## Ca2Cu3Ge5 in Ibam, No. 72
r2SCAN meta-GGA results
closest Cu–Ge contact distance: 2.37 Å
closest Ca–Ge contact distance: 3.02 Å

## SrY3V4O16 in P-4m2, No. 115
r2SCAN meta-GGA results
stiffness matrix element C11: 218 GPa
stiffness matrix element C12: 41.0 GPa
stiffness matrix element C13: 77.9 GPa
stiffness matrix element C33: 277 GPa
stiffness matrix element C44: 35.4 GPa
stiffness matrix element C66: 8.6 GPa

## YCl3 in C2/m, No. 12
r²SCAN+rVV10 results
mean atoms-in-molecules (AIM) charge on Y: 2.18 e
mean atoms-in-molecules (AIM) charge on Cl: -0.73 e

## U2Rh2Sn in P4/mbm
r2SCAN meta-GGA results
density of states at the Fermi energy: 1.03 per eV per atom

## MgCo5MnO12 in P1, No. 1
r²SCAN+U+rVV10 results
site-resolved magnetic moment (Mn): 2.61 μB

## LaNbSi3 in P63/mmc, No. 194
r2SCAN meta-GGA results
stiffness matrix element C11: 240 GPa
stiffness matrix element C12: 79.1 GPa
stiffness matrix element C13: 59.5 GPa
stiffness matrix element C33: 211 GPa
stiffness matrix element C44: 77.3 GPa

## NiPS in Pbcn
r²SCAN+rVV10 results
shear modulus of elasticity: 51.8 GPa
Young's modulus: 126 GPa
Poisson's ratio: 0.22
D_calc: 4.32 g/cm³
bulk modulus B: 51.4 GPa
A_U: 6.9

## AgSeS5 in P-1, No. 2
r²SCAN+rVV10 shifted to the HSE06 gap results
calculated blueshift of the absorption onset from the bandgap: 0.01 eV
direct absorption edge (α = 10 μm⁻¹): 1.02 eV
coefficient of direct absorption for 589 nm light: 8.1 per μm
theoretical maximum power conversion efficiency of a 0.5 μm thick solar cell from direct absorption: 30.3 %

## SrCuAg in P-6m2, No. 187
r2SCAN meta-GGA results
Cu quadrupolar coupling magnitude: 22.3 MHz
highest-frequency Cu NQR line: 11.1 MHz
silver electric field gradient (V_zz): 8.59 ×10²¹ V/m²
EFG asymmetry parameter η at the Ag site: 0.00

## Ba5Ga6O14 in Cmc21, No. 36
r2SCAN meta-GGA results
5p orbital population per Ba atom (occupied states): 5.9
VBM-referenced center of mass of the occupied Ba 5p partial DOS: -10.34 eV
4s orbital population per Ga atom (occupied states): 0.5
VBM-referenced center of mass of the occupied Ga 4s partial DOS: -5.05 eV
4p orbital population per Ga atom (occupied states): 0.8
VBM-referenced center of mass of the occupied Ga 4p partial DOS: -2.80 eV

## Y8P3Te4Se in R-3m, No. 166
r²SCAN+rVV10 results
absorption cross section per particle volume (C_abs/V) for a small sphere immersed in water, 400 to 700 nm: 14 μm²/μm³
absorption cross section per particle volume (C_abs/V) for a small sphere immersed in water, 700 to 1350 nm: 14 μm²/μm³

## Hf3NbS8 in R-3m, No. 166
r²SCAN+rVV10 results
N(E_F) including spin-orbit coupling: 0.18 per eV per atom
atomization energy per atom with SOC: 5.79 eV/atom

## La3Cu7Si4 in C2/m
r2SCAN meta-GGA results
mean atomic volume: 17.4 Å3/atom

## PtTe2F in C2/m, No. 12
r²SCAN+rVV10 results
hole effective mass at 6° from the c axis: 0.32 m_e
hole mass 6° off the bc-plane normal: 0.45 m_e
hole effective mass along the b axis: 1.1 m_e

## Cs5PdAuO2 in P4/mmm
r²SCAN+rVV10 results
calculated electronic band gap: 0.00 eV

## Ni8AlB2 in C2/m, No. 12
r2SCAN meta-GGA results
plasma frequency: 3.41 eV
v_F,rms: 2.74 ×10⁵ m/s
interconnect figure of merit ρλ: 12.6 ×10⁻¹⁶ Ω m²
minimum plasma frequency: 3.15 eV
Drude plasma energy (maximum over directions): 3.80 eV
resistivity scaling figure of merit ρλ for the best axis: 10.7 ×10⁻¹⁶ Ω m²

## K2SrCdBiSb in Pmc21
r²SCAN+rVV10 shifted to the HSE06 gap results
static refractive index n(0): 3.25
electronic contribution to the dielectric constant: 10.6
n at 589 nm: 3.85
Δn(λ → ∞): 0.271
Δn at 589 nm: 0.338
direct absorption edge (α = 1 μm⁻¹): 0.63 eV

## Pt2RhTe6 in P-31m
r²SCAN+rVV10 results
width of the hyperbolic frequency range: 0.00 eV
mean imaginary part of the interband dielectric function from 800 to 2500 nm: 31

## Cd2MnSbO6 in C2/m, No. 12
r²SCAN+U results
mean atomic volume: 11.7 Å3/atom

## Tl2Mn2Br7 in P-1, No. 2
HSE06 hybrid DFT results
maximum absolute local magnetic moment on Mn (atomic-sphere integration): 4.45 μB
maximum absolute local magnetic moment on Tl (atomic-sphere integration): 0.20 μB
maximum absolute local magnetic moment on Br (atomic-sphere integration): 0.14 μB

## Rb2PbIn2O6 in C2/m
r2SCAN meta-GGA results
electron DOS effective mass: 0.39 m_e
effective density of states in the conduction band at 300 K: 6e+18 per cm³
energy difference between the first and second conduction bands: 3.23 eV
m_h*: 4.6 m_e
DOS effective mass m*_DOS (holes): 11 m_e
effective density of states at the valence band edge at 300 K: 9.7e+20 per cm³

## Sr5Rh2Ag2 in Cmce, No. 64
r2SCAN meta-GGA results
average atomic basin volume of strontium from Bader analysis: 21.9 Å³
average atomic basin volume of rhodium from Bader analysis: 37.6 Å³
average atomic basin volume of silver from Bader analysis: 43.7 Å³

## AcFeTh2N5 in I4/mcm, No. 140
r2SCAN meta-GGA results
largest spin magnetic moment in an atom-centered sphere: 2.60 μB

## Li3CuF6 in Pna21, No. 33
r2SCAN meta-GGA results
volume magnetization μ_0M: 0.24 T

## BaCdSb in C2/m
r²SCAN+rVV10 results
electron DOS effective mass: 0.47 m_e
effective density of states in the conduction band at 300 K: 8.1e+18 per cm³
energy difference between the first and second conduction bands: 0.71 eV
m_h*: 0.68 m_e
DOS effective mass m*_DOS (holes): 1.4 m_e
effective density of states at the valence band edge at 300 K: 4e+19 per cm³

## Ti3ZnAl2 in P4/mmm, No. 123
r2SCAN meta-GGA results
CIELAB lightness L*: 76
a* (CIELAB colour): 1
yellowness (b*): 0.00
CIELAB chroma: 1

## LiBa3IrO6 in C2/c
r²SCAN shifted to the HSE06 gap results
static refractive index n(0): 2.24
electronic contribution to the dielectric constant: 5.04
n at 589 nm: 2.22
Δn(λ → ∞): 0.092
Δn at 589 nm: 0.677
direct absorption edge (α = 1 μm⁻¹): 1.69 eV

## C36 Laves phase HfFe2
r2SCAN meta-GGA results
Hf 5d partial density of states at the Fermi level per eV per Hf atom: 0.45
Fe 3d partial density of states at the Fermi level per eV per Fe atom: 0.41

## PaSbH2 in R-3m, No. 166
r2SCAN meta-GGA results
energy above the hull (EAH): 0.0 meV atom⁻¹
atomization energy per atom: 3.91 eV/atom
D_calc: 9.98 g/cm³
formation energy per atom including spin-orbit coupling: -0.532 eV/atom

## Rb2MnU3O11 in R-3c
r²SCAN+U results
4p orbital population per Rb atom (occupied states): 5.9
VBM-referenced center of mass of the occupied Rb 4p partial DOS: -9.24 eV
3d orbital population per Mn atom (occupied states): 5.1
VBM-referenced center of mass of the occupied Mn 3d partial DOS: -2.16 eV
6d orbital population per U atom (occupied states): 1.7
VBM-referenced center of mass of the occupied U 6d partial DOS: -3.77 eV

## Ra2Mn3Bi2O2 in I4/mmm, No. 139
r2SCAN meta-GGA results
mean atomic volume: 24.0 Å3/atom

## KNaPt(CN)4·3H2O in Cc, No. 9
r²SCAN+rVV10 results
energy above the hull (EAH): 133 meV atom⁻¹
atomization energy per atom: 4.65 eV/atom
D_calc: 2.79 g/cm³
formation energy per atom including spin-orbit coupling: -0.610 eV/atom